First-principles data

rock-salt SrS (100) [Fm-3m, cubic], top layer SrS, then SrS, from the bulk band edges
functional: HSE
ionisation energy: 5.17 eV

orthorhombic C10H8CdCl2N2 (010) [Pban, orthorhombic], top layer 2 H, then 2 H and Cl, from the bulk band edges
functional: HSE
ionisation energy: 6.96 eV

monoclinic GeSb4S7 (101) [P21/m, monoclinic], top layer half a plane of S, then half a plane of S and SbS, from the bulk band edges
functional: r²SCAN+rVV10
ionisation energy: 5.74 eV

cubic IrAs3 (310) [Im-3, cubic], top layer half a plane of Ir, then As, from the bulk band edges
functional: HSE
ionisation energy: 4.27 eV

monoclinic Sc2Ti2O7 (111) [C2/m, monoclinic], top layer O, then O and Sc, from the bulk band edges
functional: r²SCAN
ionisation energy: 7.08 eV

orthorhombic CsLa2CuSe4 (001) [Cmcm, orthorhombic], top layer Se, then La, from the bulk band edges
functional: r²SCAN+rVV10
ionisation energy: 5.04 eV

tetragonal ScMnAsO (102) [P4/nmm, tetragonal], top layer MnO, then As, from the bulk band edges
functional: r²SCAN
ionisation energy: 4.29 eV

orthorhombic RbTaV2O8 (100) [Pnma, orthorhombic], top layer O, then 2 O, from the bulk band edges
functional: HSE
ionisation energy: 8.79 eV

half-Heusler YPdSb (111), top layer half a plane of Y, then Sb, from the bulk band edges
functional: HSE
ionisation energy: 2.06 eV

monoclinic K3Ta2S11 (100) [C2/c, monoclinic], top layer K, then S and S, from the bulk band edges
functional: HSE
ionisation energy: 5.08 eV

tetragonal ordered Mg0.5Cd0.5Se (001) [P-4m2, tetragonal], top layer half a plane of Cd, then Se, from the bulk band edges
functional: r²SCAN+rVV10
ionisation energy: 6.10 eV

trigonal ZnFeIrO6 (0001) [P-31c, trigonal], top layer Zn, then 3 O, from the bulk band edges
functional: HSE
ionisation energy: 5.46 eV

tetragonal Mg4TeSe2S (114) [P-4m2, tetragonal], top layer Mg2Se, then TeS, from the bulk band edges
functional: HSE
ionisation energy: 6.08 eV

Ga-1212 (Sr2YCu2GaO7), (310) facet, top layer Cu, then Ga, from the bulk band edges
functional: r²SCAN
ionisation energy: 4.35 eV

rhombohedral Hf2Ru3Sb2 (01-15) [R3m, rhombohedral], top layer Sb, then Ru and Hf, from the bulk band edges
functional: r²SCAN
ionisation energy: 4.08 eV

cubic YGaF6 (110) [Fm-3m, cubic], top layer 2 F, then YGaF2, from the bulk band edges
functional: r²SCAN
ionisation energy: 10.68 eV

orthorhombic InVO4 (010), top layer half a plane of In, then 2 O, from the bulk band edges
functional: HSE
ionisation energy: 9.97 eV

HfZrO4 [I41md], (001) surface, ending in 2 O over HfZr, from the bulk band edges
functional: HSE
ionisation energy: 8.99 eV

orthorhombic LaCrSe3 (001) [Pnma, orthorhombic], top layer Se, then La, from the bulk band edges
functional: r²SCAN
ionisation energy: 4.49 eV

monoclinic SrRuO3 (31-2) [C2/m, monoclinic], top layer SrRuO3, then SrRuO3, from the bulk band edges
functional: r²SCAN
ionisation energy: 3.74 eV

Lu3CuO6 [P-1], (012) surface, ending in O over O and LuO, from the bulk band edges
functional: r²SCAN
ionisation energy: 6.38 eV

orthorhombic PtGeSe (100) [Pca21, orthorhombic], top layer GeSe, then Pt, from the bulk band edges
functional: r²SCAN
ionisation energy: 5.57 eV

tetragonal Ag2HgGeTe4 (112) [I-4, tetragonal], top layer 3 Te, then Ag2HgGe, from the bulk band edges
functional: r²SCAN+rVV10
ionisation energy: 5.23 eV

triclinic BiTaO4 (001), top layer O, then Bi, O, O, Ta and O, from the bulk band edges
functional: r²SCAN
ionisation energy: 6.28 eV